ScZrRh [Cmcm, orthorhombic]
functional: r2SCAN
nearest-neighbour bond length d(Zr–Rh): 2.72 Å
nearest-neighbour bond length d(Sc–Rh): 2.76 Å

Na3SrEu2Sb3 [Amm2]
functional: r2SCAN+rVV10
nearest-neighbour bond length d(Na–Sb): 3.08 Å
nearest-neighbour bond length d(Eu–Sb): 3.37 Å
nearest-neighbour bond length d(Sr–Sb): 3.44 Å

C20H22B2N2O14 [P-1, triclinic]
functional: r2SCAN+rVV10
nearest-neighbour bond length d(H–O): 0.97 Å
nearest-neighbour bond length d(H–N): 1.06 Å
nearest-neighbour bond length d(C–H): 1.08 Å
nearest-neighbour bond length d(C–O): 1.23 Å
nearest-neighbour bond length d(B–O): 1.36 Å
shortest C–C distance: 1.38 Å

Pd6ZnAs [P4/mmm, tetragonal]
functional: r2SCAN
nearest-neighbour bond length d(Pd–As): 2.74 Å
shortest Pd–Pd distance: 2.74 Å
nearest-neighbour bond length d(Pd–Zn): 2.74 Å

Y2Sc3Pt2 [C2/m, monoclinic]
functional: r2SCAN
nearest-neighbour bond length d(Sc–Pt): 2.73 Å
nearest-neighbour bond length d(Y–Pt): 2.96 Å

V2O4(SO4) [Pnma, orthorhombic]
functional: r2SCAN+rVV10
nearest-neighbour bond length d(S–O): 1.42 Å
nearest-neighbour bond length d(V–O): 1.62 Å

Cs2LiTaSe4 [Fddd, orthorhombic]
functional: r2SCAN+rVV10
nearest-neighbour bond length d(Ta–Se): 2.40 Å
nearest-neighbour bond length d(Li–Se): 2.53 Å
nearest-neighbour bond length d(Cs–Se): 3.69 Å

KLi6RhO6 [R-3m]
functional: r2SCAN
nearest-neighbour bond length d(Li–O): 1.91 Å
nearest-neighbour bond length d(Rh–O): 1.99 Å
nearest-neighbour bond length d(K–Li): 2.94 Å

Li2CuF6 [Pnnm]
functional: r2SCAN
nearest-neighbour bond length d(Cu–F): 1.75 Å
nearest-neighbour bond length d(Li–F): 1.92 Å

RbFe2Cl6 [C2, monoclinic]
functional: r2SCAN+U+rVV10
nearest-neighbour bond length d(Fe–Cl): 2.17 Å
nearest-neighbour bond length d(Rb–Cl): 3.21 Å

CsPdI2Br6 [C2, monoclinic]
functional: r2SCAN+rVV10
nearest-neighbour bond length d(Pd–Br): 2.45 Å
nearest-neighbour bond length d(I–Br): 2.64 Å
nearest-neighbour bond length d(Cs–Br): 3.59 Å

Ba3Ga2Al3 [Cmcm]
functional: r2SCAN
nearest-neighbour bond length d(Ga–Al): 2.64 Å
nearest-neighbour bond length d(Ba–Ga): 3.43 Å

NiGeTaO6 [P42nm, tetragonal]
functional: r2SCAN+U
nearest-neighbour bond length d(Ge–O): 1.88 Å
nearest-neighbour bond length d(Ni–O): 1.93 Å
nearest-neighbour bond length d(Ta–O): 1.94 Å

RbKAgH3 [P21/m, monoclinic]
functional: r2SCAN
nearest-neighbour bond length d(Ag–H): 1.68 Å
nearest-neighbour bond length d(K–H): 2.57 Å
nearest-neighbour bond length d(Rb–H): 2.85 Å

Ti10Si7 [P-31m]
functional: r2SCAN
nearest-neighbour bond length d(Ti–Si): 2.43 Å
shortest Ti–Ti distance: 2.61 Å

Li4HgSb2 [R-3m]
functional: r2SCAN+rVV10
nearest-neighbour bond length d(Hg–Sb): 2.66 Å
nearest-neighbour bond length d(Li–Sb): 2.81 Å

Mg2MnPd5 [Pbam]
functional: r2SCAN
nearest-neighbour bond length d(Mn–Pd): 2.61 Å
nearest-neighbour bond length d(Mg–Pd): 2.68 Å

BaCdOTe [P63mc, hexagonal]
functional: r2SCAN+rVV10
nearest-neighbour bond length d(Cd–O): 2.12 Å
nearest-neighbour bond length d(Ba–O): 2.62 Å
nearest-neighbour bond length d(Cd–Te): 2.82 Å

SrLu2S4 [Pnma, orthorhombic]
functional: r2SCAN
nearest-neighbour bond length d(Lu–S): 2.64 Å
nearest-neighbour bond length d(Sr–S): 3.06 Å

Heusler Co2MnSb [Fm-3m, cubic]
functional: r2SCAN
nearest-neighbour bond length d(Co–Mn): 2.59 Å
nearest-neighbour bond length d(Co–Sb): 2.59 Å

Ti2Ni9Al [P4/mmm, tetragonal]
functional: r2SCAN
nearest-neighbour bond length d(Ni–Al): 2.49 Å
shortest Ni–Ni distance: 2.49 Å
nearest-neighbour bond length d(Ti–Ni): 2.50 Å

NaRu2(P2O7)2 [P-1]
functional: r2SCAN
nearest-neighbour bond length d(P–O): 1.50 Å
nearest-neighbour bond length d(Ru–O): 1.96 Å
nearest-neighbour bond length d(Na–O): 2.32 Å

EuVO3Cl [P21/c, monoclinic]
functional: r2SCAN
nearest-neighbour bond length d(V–O): 1.64 Å
nearest-neighbour bond length d(Eu–O): 2.45 Å
nearest-neighbour bond length d(Eu–Cl): 2.91 Å

PdSiS [Pca21]
functional: r2SCAN
nearest-neighbour bond length d(Si–S): 2.18 Å
nearest-neighbour bond length d(Pd–Si): 2.38 Å

Ni2AgZn3 [P4/mmm, tetragonal]
functional: r2SCAN
nearest-neighbour bond length d(Ni–Zn): 2.48 Å
shortest Ag–Ag distance: 2.74 Å

ScPSe4 [C2/m]
functional: r2SCAN+rVV10
nearest-neighbour bond length d(P–Se): 2.18 Å
nearest-neighbour bond length d(Sc–Se): 2.65 Å

Na2Cm2Ti3O10 [I4/mmm]
functional: r2SCAN
nearest-neighbour bond length d(Ti–O): 1.74 Å
nearest-neighbour bond length d(Na–O): 2.27 Å
Cm–O nearest-neighbor distance: 2.50 Å

Ru3Sn2S2 [R-3m, rhombohedral]
functional: r2SCAN
nearest-neighbour bond length d(Ru–S): 2.31 Å
nearest-neighbour bond length d(Ru–Sn): 2.77 Å

CuZn7 [P-6m2, hexagonal]
functional: r2SCAN
nearest-neighbour bond length d(Cu–Zn): 2.61 Å
shortest Zn–Zn distance: 2.63 Å

Ce2SbO2 [I4/mmm]
functional: r2SCAN
nearest-neighbour bond length d(Ce–O): 2.34 Å
nearest-neighbour bond length d(Ce–Sb): 3.49 Å

AuCrO4 [P21/m, monoclinic]
functional: r2SCAN+U
nearest-neighbour bond length d(Cr–O): 1.59 Å
nearest-neighbour bond length d(Au–O): 2.04 Å

CePdAl [P-62m, hexagonal]
functional: r2SCAN
nearest-neighbour bond length d(Pd–Al): 2.67 Å
nearest-neighbour bond length d(Ce–Pd): 3.02 Å